MgTiH4 (space group R-3m) was studied in PBEsol, harmonic, where its lowest Γ-point optical phonon frequency (PBEsol, negative if imaginary) equals 187 1/cm, its highest zone-centre vibrational frequency in PBEsol neglecting LO–TO splitting equals 1490 1/cm, its lowest cell-doubling zone-boundary phonon frequency from PBEsol (imaginary frequencies given as negative) equals 125 1/cm, its PBEsol minimum phonon frequency ω<sub>min</sub> (negative if imaginary, otherwise set to 0) equals 0 1/cm, its highest phonon frequency calculated with PBEsol equals 1490 1/cm and its average phonon frequency (PBEsol) equals 831 1/cm.

rhombohedral lanthanum oxyfluoride (space group R-3m) was studied in PBEsol, harmonic, where its lowest Γ-point optical phonon frequency (PBEsol, negative if imaginary) equals 101 1/cm, its highest zone-centre vibrational frequency in PBEsol neglecting LO–TO splitting equals 453 1/cm, its lowest cell-doubling zone-boundary phonon frequency from PBEsol (imaginary frequencies given as negative) equals 55 1/cm, its PBEsol minimum phonon frequency ω<sub>min</sub> (negative if imaginary, otherwise set to 0) equals 0 1/cm, its highest phonon frequency calculated with PBEsol equals 528 1/cm and its average phonon frequency (PBEsol) equals 252 1/cm.

Within PBEsol, harmonic, TiBeSi (space group P6<sub>3</sub>/mmc) is found to have a lowest Γ-point optical phonon frequency (PBEsol, negative if imaginary) of 250 1/cm, a highest zone-centre vibrational frequency in PBEsol neglecting LO–TO splitting of 704 1/cm, a lowest cell-doubling zone-boundary phonon frequency from PBEsol (imaginary frequencies given as negative) of 90 1/cm, a PBEsol minimum phonon frequency ω<sub>min</sub> (negative if imaginary, otherwise set to 0) of 0 1/cm, a highest phonon frequency calculated with PBEsol of 737 1/cm and an average phonon frequency (PBEsol) of 372 1/cm.

Mg<sub>3</sub>Pt<sub>2</sub>Be<sub>3</sub> (space group R-3m) (element: Pt) was studied in PBEsol, harmonic, where its lowest Γ-point optical phonon frequency (PBEsol, negative if imaginary) equals 73 1/cm, its highest zone-centre vibrational frequency in PBEsol neglecting LO–TO splitting equals 679 1/cm, its lowest cell-doubling zone-boundary phonon frequency from PBEsol (imaginary frequencies given as negative) equals 15 1/cm, its PBEsol minimum phonon frequency ω<sub>min</sub> (negative if imaginary, otherwise set to 0) equals 0 1/cm, its highest phonon frequency calculated with PBEsol equals 679 1/cm and its average phonon frequency (PBEsol) equals 261 1/cm.

Within PBEsol, harmonic, TaCuB<sub>4</sub> (space group P6/mmm) is found to have a lowest Γ-point optical phonon frequency (PBEsol, negative if imaginary) of -98 1/cm, a highest zone-centre vibrational frequency in PBEsol neglecting LO–TO splitting of 898 1/cm, a lowest cell-doubling zone-boundary phonon frequency from PBEsol (imaginary frequencies given as negative) of -91 1/cm, a PBEsol minimum phonon frequency ω<sub>min</sub> (negative if imaginary, otherwise set to 0) of -98 1/cm and a highest phonon frequency calculated with PBEsol of 908 1/cm.

Within PBEsol, harmonic, PrNiO<sub>3</sub> (space group R-3c) is found to have a lowest Γ-point optical phonon frequency (PBEsol, negative if imaginary) of 83 1/cm, a highest zone-centre vibrational frequency in PBEsol neglecting LO–TO splitting of 601 1/cm, a lowest cell-doubling zone-boundary phonon frequency from PBEsol (imaginary frequencies given as negative) of 65 1/cm, a PBEsol minimum phonon frequency ω<sub>min</sub> (negative if imaginary, otherwise set to 0) of 0 1/cm, a highest phonon frequency calculated with PBEsol of 601 1/cm and an average phonon frequency (PBEsol) of 306 1/cm.

Within PBEsol, harmonic, RhIrAl<sub>2</sub> (space group Fm-3m) is found to have a lowest Γ-point optical phonon frequency (PBEsol, negative if imaginary) of 183 1/cm, a highest zone-centre vibrational frequency in PBEsol neglecting LO–TO splitting of 342 1/cm, a lowest cell-doubling zone-boundary phonon frequency from PBEsol (imaginary frequencies given as negative) of 116 1/cm, a PBEsol minimum phonon frequency ω<sub>min</sub> (negative if imaginary, otherwise set to 0) of 0 1/cm, a highest phonon frequency calculated with PBEsol of 416 1/cm and an average phonon frequency (PBEsol) of 232 1/cm.

LiIrBeAl (space group F-43m) (element: Be) was studied in PBEsol, harmonic, where its lowest Γ-point optical phonon frequency (PBEsol, negative if imaginary) equals 244 1/cm, its highest zone-centre vibrational frequency in PBEsol neglecting LO–TO splitting equals 480 1/cm, its lowest cell-doubling zone-boundary phonon frequency from PBEsol (imaginary frequencies given as negative) equals 69 1/cm, its PBEsol minimum phonon frequency ω<sub>min</sub> (negative if imaginary, otherwise set to 0) equals 0 1/cm, its highest phonon frequency calculated with PBEsol equals 513 1/cm and its average phonon frequency (PBEsol) equals 292 1/cm.